Relaxed structures from a DFT study of the etch step (*Si)2(*SiI)SiI + HF(g) → (*Si)2(*SiI)SiF + HI(g) (HF replacing I) on Si(100)-(2×1), with one I on each dimer atom

They can include metastable forms, forms that only their symmetry keeps from distorting, and reference structures, such as a clean host or a free molecule. Many lattices were held, and may come from another functional. Learned potentials proposed many of the starting structures, and made any amorphous part.

A slab (1 F, 17 H, 8 I and 56 Si atoms), relaxed in r2SCAN+rVV10 with the first 32 atoms held:
82
Lattice="10.8715 0 0 0 10.8715 0 0 0 27.5" pbc="T T F"
H 0.806 0.806 6.005
H 6.239 0.804 6
H 1.912 1.912 6.005
H 7.35 1.914 6
H 3.524 3.524 6.005
H 8.957 3.522 6
H 4.63 4.63 6.005
H 10.068 4.632 6
H 0.804 6.239 6
H 6.242 6.242 6.005
H 7.348 7.348 6.005
H 1.914 7.35 6
H 3.522 8.957 6
H 8.959 8.959 6.005
H 4.632 10.068 6
H 10.066 10.066 6.005
Si 0 0 6.928
Si 5.436 0 6.928
Si 2.718 2.718 6.928
Si 8.154 2.718 6.928
Si 0 5.436 6.928
Si 5.436 5.436 6.928
Si 2.718 8.154 6.928
Si 8.154 8.154 6.928
Si 4.077 1.359 8.287
Si 9.513 1.359 8.287
Si 1.359 4.077 8.287
Si 6.795 4.077 8.287
Si 4.077 6.795 8.287
Si 9.513 6.795 8.287
Si 1.359 9.513 8.287
Si 6.795 9.513 8.287
Si 5.458 2.695 9.623
Si 10.851 2.74 9.64
Si 8.181 5.415 9.641
Si 0.021 8.132 9.632
Si 5.414 8.175 9.64
Si 2.739 10.844 9.642
Si 8.132 0.022 9.656
Si 2.69 5.463 9.657
Si 1.35 1.349 10.914
Si 4.089 4.064 10.905
Si 6.804 6.803 10.914
Si 9.523 9.5 10.923
Si 6.778 1.376 11.074
Si 9.526 4.086 11.076
Si 1.339 6.816 11.088
Si 4.067 9.498 11.077
Si 2.731 2.694 12.213
Si 5.458 5.422 12.213
Si 8.165 8.151 12.253
Si 0.001 10.859 12.252
Si 5.416 0.003 12.459
Si 8.15 2.739 12.459
Si 10.863 5.453 12.495
Si 2.7 8.163 12.496
Si 9.543 1.288 13.686
Si 3.982 1.396 13.727
Si 1.475 4.022 13.666
Si 6.757 4.173 13.728
Si 4.132 6.679 13.666
Si 6.865 9.481 13.687
Si 9.416 6.859 13.785
Si 1.294 9.61 13.786
Si 0.436 2.296 14.818
Si 5.857 7.717 14.819
Si 4.989 3.165 14.859
Si 3.304 4.849 14.931
Si 10.329 8.696 14.935
Si 2.133 0.602 15.001
Si 7.553 6.021 15.001
F 1.459 6.702 14.98
Si 8.637 10.388 14.97
H 1.287 6.873 15.914
I 10.324 3.3 16.83
I 4.842 8.688 16.832
I 5.747 2.405 17.045
I 0.053 8.092 17.304
I 2.997 5.142 17.371
I 8.308 10.704 17.384
I 2.303 0.487 17.459
I 7.661 5.845 17.458

A slab (1 F, 17 H, 8 I and 56 Si atoms), relaxed in r2SCAN+rVV10 with the first 32 atoms held:
82
Lattice="10.8715 0 0 0 10.8715 0 0 0 27.5" pbc="T T F"
H 0.806 0.806 6.005
H 6.239 0.804 6
H 1.912 1.912 6.005
H 7.35 1.914 6
H 3.524 3.524 6.005
H 8.957 3.522 6
H 4.63 4.63 6.005
H 10.068 4.632 6
H 0.804 6.239 6
H 6.242 6.242 6.005
H 7.348 7.348 6.005
H 1.914 7.35 6
H 3.522 8.957 6
H 8.959 8.959 6.005
H 4.632 10.068 6
H 10.066 10.066 6.005
Si 0 0 6.928
Si 5.436 0 6.928
Si 2.718 2.718 6.928
Si 8.154 2.718 6.928
Si 0 5.436 6.928
Si 5.436 5.436 6.928
Si 2.718 8.154 6.928
Si 8.154 8.154 6.928
Si 4.077 1.359 8.287
Si 9.513 1.359 8.287
Si 1.359 4.077 8.287
Si 6.795 4.077 8.287
Si 4.077 6.795 8.287
Si 9.513 6.795 8.287
Si 1.359 9.513 8.287
Si 6.795 9.513 8.287
Si 8.13 0.024 9.649
Si 5.464 2.689 9.635
Si 10.85 2.739 9.638
Si 8.174 5.412 9.643
Si 2.698 5.456 9.646
Si 0.014 8.139 9.638
Si 5.415 8.176 9.638
Si 2.741 10.851 9.643
Si 1.359 1.363 10.917
Si 4.089 4.064 10.91
Si 6.792 6.796 10.917
Si 9.509 9.515 10.929
Si 6.791 1.364 11.087
Si 9.505 4.063 11.074
Si 1.35 6.804 11.063
Si 4.091 9.521 11.074
Si 10.869 0.013 12.243
Si 2.737 2.706 12.232
Si 5.447 5.418 12.231
Si 8.141 8.156 12.244
Si 10.859 5.436 12.445
Si 2.717 8.168 12.445
Si 5.444 0.003 12.496
Si 8.151 2.71 12.498
Si 1.428 4.022 13.665
Si 4.131 6.727 13.664
Si 9.43 6.844 13.702
Si 1.31 9.597 13.703
Si 9.57 1.273 13.753
Si 4.004 1.415 13.753
Si 6.739 4.152 13.751
Si 6.88 9.455 13.753
Si 0.495 2.265 14.889
Si 4.92 3.236 14.921
Si 3.221 4.933 14.878
Si 5.889 7.658 14.888
Si 10.439 8.586 14.885
Si 2.173 0.533 14.964
Si 7.622 5.982 14.962
Si 8.724 10.3 14.986
F 2.871 5.284 16.409
I 0.498 7.66 16.957
I 0 3.155 17.11
I 5.005 8.158 17.11
I 5.38 2.782 17.288
I 2.452 0.147 17.363
I 8.014 5.709 17.361
I 8.313 10.721 17.362
H 3.158 5.002 18.613
I 2.57 5.601 19.994

A slab (1 F, 17 H, 8 I and 56 Si atoms), relaxed in r2SCAN+rVV10 with the first 32 atoms held:
82
Lattice="10.8715 0 0 0 10.8715 0 0 0 27.5" pbc="T T F"
H 0.806 0.806 6.005
H 6.239 0.804 6
H 1.912 1.912 6.005
H 7.35 1.914 6
H 3.524 3.524 6.005
H 8.957 3.522 6
H 4.63 4.63 6.005
H 10.068 4.632 6
H 0.804 6.239 6
H 6.242 6.242 6.005
H 7.348 7.348 6.005
H 1.914 7.35 6
H 3.522 8.957 6
H 8.959 8.959 6.005
H 4.632 10.068 6
H 10.066 10.066 6.005
Si 0 0 6.928
Si 5.436 0 6.928
Si 2.718 2.718 6.928
Si 8.154 2.718 6.928
Si 0 5.436 6.928
Si 5.436 5.436 6.928
Si 2.718 8.154 6.928
Si 8.154 8.154 6.928
Si 4.077 1.359 8.287
Si 9.513 1.359 8.287
Si 1.359 4.077 8.287
Si 6.795 4.077 8.287
Si 4.077 6.795 8.287
Si 9.513 6.795 8.287
Si 1.359 9.513 8.287
Si 6.795 9.513 8.287
Si 8.13 0.023 9.623
Si 10.851 2.745 9.643
Si 8.176 5.414 9.639
Si 2.697 5.457 9.632
Si 5.409 8.175 9.643
Si 2.74 10.849 9.64
Si 5.458 2.695 9.656
Si 0.028 8.125 9.657
Si 1.369 1.368 10.914
Si 4.065 4.088 10.923
Si 6.785 6.784 10.914
Si 9.499 9.524 10.904
Si 6.812 1.342 11.075
Si 9.521 4.091 11.078
Si 1.381 6.774 11.089
Si 4.062 9.504 11.078
Si 10.859 0.02 12.21
Si 8.131 8.165 12.211
Si 2.717 2.729 12.253
Si 5.425 5.435 12.253
Si 8.174 2.714 12.461
Si 0.017 5.427 12.495
Si 2.727 8.136 12.497
Si 5.44 10.852 12.46
Si 9.61 1.32 13.724
Si 4.046 1.43 13.689
Si 6.723 4.106 13.691
Si 9.457 6.91 13.666
Si 6.832 9.415 13.724
Si 1.243 9.567 13.666
Si 1.423 3.98 13.785
Si 4.175 6.729 13.786
Si 2.282 0.421 14.819
Si 7.732 5.872 14.82
Si 3.258 4.894 14.935
Si 10.283 8.74 14.932
Si 8.6 10.424 14.854
Si 0.585 2.116 15.001
Si 4.951 3.202 14.976
F 1.259 6.897 14.973
Si 6.037 7.569 15.003
H 1.438 6.718 15.904
I 8.733 4.905 16.841
I 3.249 10.283 16.837
I 7.82 0.327 17.027
I 2.649 5.499 17.301
I 5.257 2.889 17.395
I 10.571 8.448 17.374
I 0.401 2.224 17.458
I 5.927 7.745 17.462

A slab (1 F, 17 H, 8 I and 56 Si atoms), relaxed in r2SCAN+rVV10 with the first 32 atoms held:
82
Lattice="10.8715 0 0 0 10.8715 0 0 0 27.5" pbc="T T F"
H 0.806 0.806 6.005
H 6.239 0.804 6
H 1.912 1.912 6.005
H 7.35 1.914 6
H 3.524 3.524 6.005
H 8.957 3.522 6
H 4.63 4.63 6.005
H 10.068 4.632 6
H 0.804 6.239 6
H 6.242 6.242 6.005
H 7.348 7.348 6.005
H 1.914 7.35 6
H 3.522 8.957 6
H 8.959 8.959 6.005
H 4.632 10.068 6
H 10.066 10.066 6.005
Si 0 0 6.928
Si 5.436 0 6.928
Si 2.718 2.718 6.928
Si 8.154 2.718 6.928
Si 0 5.436 6.928
Si 5.436 5.436 6.928
Si 2.718 8.154 6.928
Si 8.154 8.154 6.928
Si 4.077 1.359 8.287
Si 9.513 1.359 8.287
Si 1.359 4.077 8.287
Si 6.795 4.077 8.287
Si 4.077 6.795 8.287
Si 9.513 6.795 8.287
Si 1.359 9.513 8.287
Si 6.795 9.513 8.287
Si 8.125 0.028 9.625
Si 10.842 2.745 9.646
Si 8.172 5.416 9.638
Si 2.701 5.454 9.634
Si 0.03 8.125 9.649
Si 2.746 10.845 9.63
Si 5.457 2.703 9.656
Si 5.416 8.167 9.653
Si 1.369 1.356 10.895
Si 4.074 4.096 10.936
Si 6.795 6.777 10.937
Si 9.497 9.519 10.89
Si 6.809 1.357 11.078
Si 9.497 4.089 11.082
Si 1.379 6.774 11.082
Si 4.068 9.509 11.076
Si 10.867 0 12.188
Si 2.707 2.719 12.226
Si 8.159 8.161 12.222
Si 5.436 5.434 12.293
Si 8.148 2.73 12.491
Si 0.001 5.433 12.48
Si 2.733 8.132 12.488
Si 5.441 10.865 12.454
Si 9.629 1.318 13.683
Si 4.029 1.437 13.678
Si 1.399 3.977 13.732
Si 9.462 6.889 13.704
Si 6.846 9.428 13.702
Si 1.244 9.544 13.659
Si 6.699 4.107 13.785
Si 4.186 6.764 13.799
Si 2.259 0.414 14.791
Si 8.626 10.439 14.819
Si 3.183 4.947 14.88
Si 7.721 5.895 14.89
Si 0.587 2.126 14.979
Si 4.851 3.2 15.015
Si 6.054 7.64 15.033
Si 10.299 8.72 14.956
I 3.01 10.096 16.792
I 7.96 0.675 16.89
I 8.731 4.932 16.906
F 5.578 5.367 16.89
I 2.363 5.828 17.057
H 4.757 5.589 17.3
I 0.517 2.34 17.434
I 4.805 2.496 17.38
I 6.104 8.288 17.423
I 10.447 8.449 17.396

A slab (1 F, 17 H, 8 I and 56 Si atoms), relaxed in r2SCAN+rVV10 with the first 32 atoms held:
82
Lattice="10.8715 0 0 0 10.8715 0 0 0 27.5" pbc="T T F"
H 0.806 0.806 6.005
H 6.239 0.804 6
H 1.912 1.912 6.005
H 7.35 1.914 6
H 3.524 3.524 6.005
H 8.957 3.522 6
H 4.63 4.63 6.005
H 10.068 4.632 6
H 0.804 6.239 6
H 6.242 6.242 6.005
H 7.348 7.348 6.005
H 1.914 7.35 6
H 3.522 8.957 6
H 8.959 8.959 6.005
H 4.632 10.068 6
H 10.066 10.066 6.005
Si 0 0 6.928
Si 5.436 0 6.928
Si 2.718 2.718 6.928
Si 8.154 2.718 6.928
Si 0 5.436 6.928
Si 5.436 5.436 6.928
Si 2.718 8.154 6.928
Si 8.154 8.154 6.928
Si 4.077 1.359 8.287
Si 9.513 1.359 8.287
Si 1.359 4.077 8.287
Si 6.795 4.077 8.287
Si 4.077 6.795 8.287
Si 9.513 6.795 8.287
Si 1.359 9.513 8.287
Si 6.795 9.513 8.287
Si 5.458 2.695 9.631
Si 10.849 2.741 9.631
Si 0.022 8.131 9.632
Si 5.414 8.176 9.631
Si 8.13 0.023 9.651
Si 8.178 5.412 9.651
Si 2.695 5.459 9.651
Si 2.742 10.848 9.651
Si 1.35 1.368 10.914
Si 4.087 4.069 10.914
Si 6.787 6.804 10.914
Si 9.521 9.504 10.914
Si 6.783 1.371 11.078
Si 9.524 4.064 11.079
Si 1.347 6.807 11.079
Si 4.089 9.499 11.079
Si 0 0 12.231
Si 2.718 2.719 12.23
Si 5.437 5.437 12.231
Si 8.154 8.154 12.232
Si 5.436 0 12.475
Si 8.153 2.718 12.477
Si 0 5.436 12.476
Si 2.718 8.153 12.478
Si 9.553 1.259 13.716
Si 3.979 1.399 13.713
Si 1.456 4.036 13.715
Si 6.753 4.174 13.715
Si 4.119 6.696 13.717
Si 9.415 6.835 13.716
Si 6.891 9.471 13.717
Si 1.316 9.61 13.715
Si 0.449 2.268 14.844
Si 4.986 3.165 14.844
Si 5.881 7.708 14.853
Si 10.425 8.598 14.85
Si 2.148 0.57 14.986
Si 3.287 4.863 14.988
Si 7.581 6.008 14.985
Si 8.724 10.298 14.987
I 5.903 2.257 16.924
I 10.41 3.18 16.925
I 0.479 7.711 16.931
I 4.963 8.594 16.937
I 2.351 0.369 17.427
I 3.09 5.066 17.431
I 7.791 5.814 17.43
I 8.524 10.495 17.434
F 2.73 8.168 19.61
H 2.636 8.202 20.527

A slab (1 F, 17 H, 8 I and 56 Si atoms), relaxed in r2SCAN+rVV10 with the first 32 atoms held:
82
Lattice="10.8715 0 0 0 10.8715 0 0 0 27.5" pbc="T T F"
H 0.806 0.806 6.005
H 6.239 0.804 6
H 1.912 1.912 6.005
H 7.35 1.914 6
H 3.524 3.524 6.005
H 8.957 3.522 6
H 4.63 4.63 6.005
H 10.068 4.632 6
H 0.804 6.239 6
H 6.242 6.242 6.005
H 7.348 7.348 6.005
H 1.914 7.35 6
H 3.522 8.957 6
H 8.959 8.959 6.005
H 4.632 10.068 6
H 10.066 10.066 6.005
Si 0 0 6.928
Si 5.436 0 6.928
Si 2.718 2.718 6.928
Si 8.154 2.718 6.928
Si 0 5.436 6.928
Si 5.436 5.436 6.928
Si 2.718 8.154 6.928
Si 8.154 8.154 6.928
Si 4.077 1.359 8.287
Si 9.513 1.359 8.287
Si 1.359 4.077 8.287
Si 6.795 4.077 8.287
Si 4.077 6.795 8.287
Si 9.513 6.795 8.287
Si 1.359 9.513 8.287
Si 6.795 9.513 8.287
Si 8.132 0.022 9.631
Si 5.459 2.694 9.65
Si 8.176 5.414 9.632
Si 2.697 5.457 9.632
Si 2.74 10.85 9.631
Si 10.849 2.742 9.651
Si 0.023 8.129 9.651
Si 5.412 8.177 9.65
Si 1.366 1.35 10.913
Si 4.068 4.085 10.915
Si 6.804 6.787 10.914
Si 9.502 9.519 10.915
Si 6.807 1.347 11.077
Si 9.501 4.089 11.079
Si 1.37 6.781 11.078
Si 4.064 9.523 11.077
Si 10.869 0 12.231
Si 2.716 2.717 12.23
Si 5.437 5.435 12.233
Si 8.151 8.154 12.235
Si 8.153 2.717 12.477
Si -0.001 5.437 12.478
Si 2.716 8.153 12.475
Si 5.436 10.869 12.473
Si 9.61 1.318 13.717
Si 4.032 1.45 13.711
Si 1.399 3.979 13.716
Si 6.699 4.117 13.718
Si 4.177 6.756 13.717
Si 9.467 6.891 13.719
Si 6.835 9.417 13.718
Si 1.259 9.554 13.715
Si 2.268 0.445 14.85
Si 3.173 4.982 14.84
Si 7.703 5.883 14.857
Si 8.597 10.428 14.855
Si 0.57 2.148 14.988
Si 4.868 3.277 14.983
Si 6.006 7.587 14.991
Si 10.297 8.726 14.987
I 7.698 0.449 16.946
I 8.595 4.979 16.946
I 2.246 5.887 16.933
I 3.171 10.406 16.931
I 0.371 2.35 17.429
I 5.056 3.072 17.427
I 5.804 7.776 17.433
I 10.501 8.523 17.428
H 4.072 5.543 18.914
F 4.364 5.609 19.795

A slab (1 F, 16 H, 7 I and 56 Si atoms), relaxed in r2SCAN+rVV10 with the first 32 atoms held:
80
Lattice="10.8715 0 0 0 10.8715 0 0 0 27.5" pbc="T T F"
H 0.806 0.806 6.005
H 6.239 0.804 6
H 1.912 1.912 6.005
H 7.35 1.914 6
H 3.524 3.524 6.005
H 8.957 3.522 6
H 4.63 4.63 6.005
H 10.068 4.632 6
H 0.804 6.239 6
H 6.242 6.242 6.005
H 7.348 7.348 6.005
H 1.914 7.35 6
H 3.522 8.957 6
H 8.959 8.959 6.005
H 4.632 10.068 6
H 10.066 10.066 6.005
Si 0 0 6.928
Si 5.436 0 6.928
Si 2.718 2.718 6.928
Si 8.154 2.718 6.928
Si 0 5.436 6.928
Si 5.436 5.436 6.928
Si 2.718 8.154 6.928
Si 8.154 8.154 6.928
Si 4.077 1.359 8.287
Si 9.513 1.359 8.287
Si 1.359 4.077 8.287
Si 6.795 4.077 8.287
Si 4.077 6.795 8.287
Si 9.513 6.795 8.287
Si 1.359 9.513 8.287
Si 6.795 9.513 8.287
Si 8.129 0.025 9.648
Si 5.463 2.69 9.634
Si 10.85 2.74 9.638
Si 8.175 5.412 9.644
Si 2.699 5.455 9.646
Si 0.014 8.138 9.637
Si 5.415 8.176 9.637
Si 2.742 10.851 9.643
Si 1.359 1.363 10.915
Si 4.088 4.063 10.91
Si 6.791 6.795 10.915
Si 9.506 9.513 10.926
Si 6.789 1.362 11.088
Si 9.507 4.063 11.076
Si 1.347 6.802 11.063
Si 4.09 9.518 11.073
Si 10.866 0.012 12.237
Si 2.732 2.709 12.231
Si 5.444 5.42 12.231
Si 8.138 8.156 12.244
Si 10.86 5.436 12.45
Si 2.715 8.164 12.446
Si 5.441 0.001 12.496
Si 8.149 2.711 12.497
Si 9.569 1.273 13.749
Si 4 1.416 13.746
Si 1.432 4.027 13.672
Si 6.735 4.151 13.748
Si 4.123 6.72 13.67
Si 9.423 6.842 13.702
Si 1.306 9.598 13.697
Si 6.875 9.454 13.754
Si 0.496 2.263 14.883
Si 4.916 3.236 14.919
Si 3.217 4.935 14.904
Si 5.885 7.654 14.886
Si 10.431 8.592 14.877
Si 2.173 0.53 14.958
Si 7.618 5.979 14.966
Si 8.716 10.305 14.986
F 2.867 5.285 16.429
I 0.496 7.662 16.943
I 10.846 3.137 17.104
I 5.01 8.168 17.107
I 5.427 2.739 17.26
I 2.455 0.148 17.357
I 8.014 5.712 17.366
I 8.317 10.692 17.371
